DFT results

r2SCAN+rVV10 predicts that NbPd3Se4 (P-43m) has a mean Bader basin volume (Pd) of 21.5 Å³, a mean Bader basin volume (Nb) of 13.9 Å³ and a mean Bader basin volume (Se) of 29.1 Å³.
r2SCAN predicts that LiCeZrN3 (P21/m) has a mean Bader charge (Li) of 0.87 e, a mean Bader charge (Ce) of 2.02 e, a mean Bader charge (Zr) of 2.28 e and a mean Bader charge (N) of -1.72 e.